| Crystal | System | Functional | Remark | Result |
|---|---|---|---|---|
| 2×1-reconstructed (100) face of silicon with each row consisting of identically oriented NH<sub>2</sub>–Si–Si–H dimers | band of the rock of NH2 bonded to Si (4 modes per cell) at the reacting site before the step N-H* + MoO2Cl2 → N-MoO2Cl* + HCl, lateral cell size 1.2 nm² | r2SCAN+rVV10 | not checked against measurements | infrared intensity (per cell, field normal to the surface) 0.1 km/mol |
| aminated monoclinic HfO<sub>2</sub>(001) with 3.8 bridging NH<sub>2</sub> and 3.8 bridging OH per nm² | band of the antisymmetric N-H stretch of NH2 bonded to two Hf (3 modes per cell) at the reacting site before the step N-H* + HfCl4 → N-HfCl3* + HCl, lateral cell size 1.1 nm² | rev-vdW-DF2 | not checked against measurements | infrared intensity (per cell, field normal to the surface) 3.7 km/mol |
| amorphous SiO<sub>2</sub> surface with 4.1 OH groups per nm² | band of the symmetric C-H stretch of CH2 bonded to two C (mixed with the symmetric C-H stretch of CH3 bonded to C; one mode per cell) at the reacting site after the step O-H* + O-Si(nPr)Cl2* → (O)2Si(nPr)Cl* + HCl (earlier: Si(nPr)Cl3 binds at O-H and loses Cl as HCl), lateral cell size 1.5 nm² | PBEsol | not checked against measurements; one small patch, and a learned potential made the glass; the product may have lower forms; rough, from few k-points | infrared intensity (per cell, summed over both in-plane directions) 1.5 km/mol |
| hydroxylated α-Al<sub>2</sub>O<sub>3</sub>(0001) slab bearing 15.3 bridging OH per square nanometer of surface | band of the umbrella of CH3 bonded to C (one mode per cell) at the reacting site after the step O-SiMe3* + ZnEt2 → O-ZnEt* + SiMe3Et (earlier: SiMe3(NMe2) binds at O-H and loses NMe2 as HNMe2), lateral cell size 1.4 nm² | PBEsol | not checked against measurements; another conformer than in r2SCAN+rVV10; the product may have lower forms; rough, from few k-points | infrared intensity (per cell, summed over both in-plane directions) 0.5 km/mol |
| bare Ru(0001) | band of the antisymmetric Mo-Cl stretch of Cl bonded to Mo and Ru (one mode per cell) at the reacting site after the step MoCl3* → MoCl2* + Cl* (earlier: MoCl5 dissociates at its bond to Cl, then the fragment gives Cl to the face), 1.0 nm² cell | r2SCAN+rVV10 | not checked against measurements; other bonds also changed, which the equation doesn't show; the product may have lower forms | infrared intensity (per cell, field normal to the surface) 0.1 km/mol |
| amorphous InGaZnO<sub>4</sub> surface with 6.9 OH groups per nm² | band of the antisymmetric C-H stretch of CH3 bonded to C (4 modes per cell) at the reacting site before the step O-H* + O-SiH2(NEt2)* → (O)2SiH2* + HNEt2 (earlier: SiH2(NEt2)2 binds at O-H and loses NEt2 as HNEt2), lateral cell size 1.2 nm² | PBEsol | not checked against measurements; one small patch, and a learned potential made the glass; rough, from few k-points | infrared intensity (per cell, summed over both in-plane directions) 45 km/mol |
| AlN(10-10) surface with each top-layer Al capped by one NH<sub>2</sub> and each top-layer N by one H | band of the bend of NH bonded to three Al (the higher in wavenumber of 2 such; one mode per cell) at the reacting site after the step N-H* + MoO2Cl2 → N-MoO2Cl* + HCl, lateral cell size 0.9 nm² | rev-vdW-DF2 | not checked against measurements; the product may have lower forms | infrared intensity (per cell, field normal to the surface) 1.9 km/mol |
| Mo(110), with half a layer of O in threefold hollows (2×1) | band of the antisymmetric C-H stretch of CH3 bonded to Si (6 modes per cell) at the reacting site after the step SiMe3(NMe2) → SiMe3* + NMe2*, 1.1 nm² cell | PBEsol | not checked against measurements; the product may have lower forms | infrared intensity (per cell, field normal to the surface) 7.1 km/mol |
| β-Si<sub>3</sub>N<sub>4</sub>(0001) with 6.0 NH<sub>2</sub>/nm² and 6.0 NH/nm² | band of the antisymmetric N-H stretch of weakly hydrogen-bonded NH2 bonded to Si (5 modes per cell) at the reacting site after the step N-H* + MoF6 → N-MoF5* + HF, lateral cell size 1.5 nm² | PBEsol | not checked against measurements; other bonds also changed, which the equation doesn't show; the product may have lower forms | infrared intensity (per cell, field normal to the surface) 34 km/mol |
| bare Ta(110) | band of the bend of CH bonded to two C and two Ta (mixed with the skeletal bend at CH bonded to two C and two Ta; the 9th highest in wavenumber of 9 such; one mode per cell) at the reacting site after the step RuCp2 → Ru(C5H5)* + C5H5*, 1.2 nm² cell | PBEsol | not checked against measurements; the product may have lower forms | infrared intensity (per cell, field normal to the surface) 1.1 km/mol |
| GaN(10-10) surface with each top-layer Ga capped by one NH<sub>2</sub> and each top-layer N by one H | band of the scissor of NH2 bonded to Ga (4 modes per cell) at the reacting site before the step N-H* + HfCl4 → N-HfCl3* + HCl, lateral cell size 1.0 nm² | PBEsol | not checked against measurements; rough, from few k-points | infrared intensity (per cell, summed over both in-plane directions) 5.4 km/mol |
| hydroxyl-covered (0001) facet of hexagonal-phase La<sub>2</sub>O<sub>3</sub> (10.0 OH/nm²) | band of the bend of OH bonded to Hf and two La (the 4th highest in wavenumber of 4 such; one mode per cell) at the reacting site before the step O-HfCl3* + H2O → O-HfCl2(OH)* + HCl (earlier: HfCl4 binds at O-H and loses Cl as HCl), lateral cell size 1.2 nm² | r2SCAN+rVV10 | not checked against measurements; one of several forms of this termination; less sure, as it couples to atoms that were held | infrared intensity (per cell, field normal to the surface) 5.3 km/mol |
| Ge(100)-(2×1), with one SH and one H on each dimer, and every SH on the same side of the row | band of the rock of CH3 bonded to N (mixed with the antisymmetric N-C stretch of CH3 bonded to N; the 3rd highest in wavenumber of 3 such; 6 modes per cell) at the reacting site after the step S-H* + Hf(NMe2)4 → S-Hf(NMe2)3* + HNMe2, 1.3 nm² cell | rev-vdW-DF2 | not checked against measurements; the product may have lower forms | infrared intensity (per cell, field normal to the surface) 2.7 km/mol |
| clean Ir(111) surface | band of the antisymmetric B-F stretch of F bonded to B (one mode per cell) at the reacting site before the step F* + BF2* → BF3 (earlier: BF3 dissociates at its bond to F), lateral cell size 1.0 nm² | rev-vdW-DF2 | not checked against measurements | infrared intensity (per cell, field normal to the surface) 0.0 km/mol |
| clean Cu(110) surface | band of the antisymmetric N-C stretch of CH3 bonded to N (mixed with the rock of CH3 bonded to N; one mode per cell) at the reacting site after the step SiMe3(NMe2) → SiMe3* + NMe2*, lateral cell size 1.1 nm² | r2SCAN+rVV10 | not checked against measurements; the product may have lower forms | infrared intensity (per cell, field normal to the surface) 0.0 km/mol |
| mixed adlayer of H<sub>2</sub>S, SH and H on sphalerite-structure ZnS(110), formed by adsorbing one molecule per top-layer Zn and dissociating a third of the molecules | band of the less bonded S-H stretch of hydrogen-bonded SH2 bonded to Zn (one mode per cell) at the reacting site before the step S-H* + SiMe3(NMe2) → S-SiMe3* + HNMe2, lateral cell size 1.2 nm² | PBEsol | not checked against measurements | infrared intensity (per cell, field normal to the surface) 6.4 km/mol |
| bare W(110) | band of the umbrella of CH3 bonded to Si (one mode per cell) at the reacting site after the step SiMe3(NMe2) → SiMe3* + NMe2*, 1.1 nm² cell | r2SCAN+rVV10 | not checked against measurements; the product may have lower forms | infrared intensity (per cell, field normal to the surface) 1.2 km/mol |